With r²SCAN, we obtain for an In atom (bonded to 5 O; to 6 O without the defect; 1.80 Å from the defect) at an O vacancy (charge +2; the missing O was bonded to 4 In; nearest metals In at 1.8 Å, In at 2.3 Å, In at 2.5 Å, In at 2.8 Å and Ga at 3.5 Å) in a-InGaO (In:Ga = 2:1) (remark: such values missed their lab check, which had only other elements; a learned potential made the glass; includes a lasting rearrangement of the glass) a quadrupole coupling constant C_Q of ¹¹⁵In of 194 MHz and an asymmetry parameter of the nuclear quadrupole interaction of 0.56.
With LAK on r²SCAN geometries, we obtain for an In atom (with a share of the trapped electrons; neighbours O at 2.13, 2.17, 2.22, 2.32 and 2.41 Å; nearest metal In at 2.89 Å; 2.69 Å from the defect) at interstitial H (charge -1; as a hydroxyl; nearest metals In at 2.6 Å, In at 2.7 Å, In at 2.7 Å, In at 2.7 Å and In at 2.7 Å) in non-crystalline In–Ga–Zn oxide with [In]:[Ga]:[Zn] = 4:1:1 (remark: such values missed their lab check, which had only other elements; a learned potential made the glass; the structure isn't a minimum in HSE06; it may ionize in a larger cell; metals trap two of the electrons, and in HSE06 such forms are almost never as stable as charge +1) a quadrupole coupling constant C_Q of ¹¹⁵In of -154 MHz and an asymmetry parameter of the nuclear quadrupole interaction of 0.70.
With r²SCAN, we obtain for an In atom (bonded to 6 O; 3.97 Å from the defect) at an O vacancy holding one H (charge -1; as H on metal; the missing O was bonded to 1 In, 1 Ga and 1 Zn; nearest metals In at 1.9 Å, Ga at 2.0 Å, Zn at 2.4 Å, In at 2.5 Å and Ga at 3.0 Å) in non-crystalline In–Ga–Zn oxide with [In]:[Ga]:[Zn] = 3:2:1 (remark: such values missed their lab check, which had only other elements; a learned potential made the glass; it may ionize in a larger cell; metals trap two of the electrons, and in HSE06 such forms are almost never as stable as charge +1; includes a lasting rearrangement of the glass; the sign means little, as η is near 1) a quadrupole coupling constant C_Q of ¹¹⁵In of -210 MHz and an asymmetry parameter of the nuclear quadrupole interaction of 0.99.
With HSE06 on r²SCAN geometries, we obtain for an In atom (bonded to 6 O; to 7 O without the defect; 2.74 Å from the defect) at an O vacancy (charge 0; the missing O was bonded to 4 In; nearest metals In at 1.7 Å, In at 2.3 Å, In at 2.6 Å, In at 2.7 Å and Ga at 2.9 Å) in a-InGaO (In:Ga = 3:1) (remark: such values missed their lab check, which had only other elements; a learned potential made the glass; it may ionize in a larger cell) a quadrupole coupling constant C_Q of ¹¹⁵In of 146 MHz.
With r²SCAN with semicore states, we obtain for an In atom (bonded to 5 O at 2.08 to 2.22 Å) in a-InZnO (In:Zn = 5:1) (defect-free, quenched sample 7) (remark: such values missed their lab check, which had only other elements; a learned potential made the glass) a quadrupole coupling constant C_Q of ¹¹⁵In of -212 MHz.
Calculations on an In atom (bonded to 6 O; 3.68 Å from the defect) at interstitial H (charge -1; as H on metal; nearest metals Ga at 1.6 Å, In at 2.1 Å, Ga at 2.8 Å, Ga at 2.8 Å and Ga at 2.8 Å) in a-InGaO (In:Ga = 1:2) with LAK on r²SCAN geometries (remark: such values missed their lab check, which had only other elements; a learned potential made the glass; usually not the lowest form at this charge; the sign means little, as η is near 1) yield a quadrupole coupling constant C_Q of ¹¹⁵In of 121 MHz.
With r²SCAN with semicore states, we obtain for an In atom (bonded to 4 O at 2.06 to 2.09 Å) in a-InZnO (In:Zn = 1:1) (defect-free, quenched sample 5) (remark: such values missed their lab check, which had only other elements; a learned potential made the glass) a quadrupole coupling constant C_Q of ¹¹⁵In of -234 MHz.